{"formula": "lone Nb adatom at a step of V(110) whose edge runs along a close-packed row", "xc": "transition-state theory on r²SCAN+rVV10 with PBEsol's prefactor", "remark": "this method missed its lab check on barriers; the prefactor is assumed, and may be tenfold off", "rate constant k(25 °C) per path for descent of the step by the exchange mechanism [s⁻¹]": 2.7e+07, "rate constant k(100 °C) per path for descent of the step by the exchange mechanism [s⁻¹]": 2.5e+08, "rate constant k(250 °C) per path for descent of the step by the exchange mechanism [s⁻¹]": 3.3e+09, "rate constant k(400 °C) per path for descent of the step by the exchange mechanism [s⁻¹]": 1.4e+10}
{"formula": "single adatom of Sn at a step of type A (square microfacet) on Re(0001)", "xc": "transition-state theory on PBEsol with r²SCAN+rVV10's prefactor", "remark": "the same calculation in r2SCAN+rVV10 missed its lab check on barriers; the prefactor is assumed, and may be tenfold off", "rate constant k(25 °C) per path for descent of the step by the exchange mechanism [s⁻¹]": 45, "rate constant k(100 °C) per path for descent of the step by the exchange mechanism [s⁻¹]": 5500, "rate constant k(250 °C) per path for descent of the step by the exchange mechanism [s⁻¹]": 1.3e+06, "rate constant k(400 °C) per path for descent of the step by the exchange mechanism [s⁻¹]": 2.7e+07}